Calculated properties

* SnSi11 in C2, constrained to the GeSi11 lattice: GFN1-xTB (tight binding) (remark: doubtful: the gap is so narrow that the bands may be inverted) harmonic mean of the directional hole effective masses 0.274 m0